Computed values

When Ru diffusing by the vacancy mechanism in nickel monoaluminide [No. 221] (Ru substituting for Al together with an Al vacancy as the initial state, whose lowest-energy solute-vacancy complex places Ru on an Ni site) is calculated with r²SCAN, the QTAIM charge of Ru in the ground-state configuration is -2.42 e, the m_Ru, lowest-energy state is 0 Bohr magnetons, the ΔV_rel (ground state) is -5.3 Å^3, the shortest Ru-Al distance in the lowest-energy state is 2.47 Å and the shortest Ru-Ni distance in the lowest-energy state is 2.55 Å.
We ran r2SCAN on r2SCAN+rVV10 geometries on a surface Ru atom (bonded to 9 Ru, and to F of the adsorbate; 1.2 Å below the adsorbate-free surface's top heavy atom; one of 2 alike) beside intact adsorbed SF4 on 0.25 ML O(hcp)/Ru(0001)-(2×2) (surface coverage 0.99 nm⁻²) (remark: at best metastable, as a reacted form is lower; a bond of the surface opens) and found that its Ru Bader charge (ground state) is 0.14 e, its QTAIM charge of Ru in the presence of the core hole, including the hole's charge is -0.15 e and its difference between the highest and lowest initial-state Ru 3d5/2 shifts of like atoms is 0.29 eV.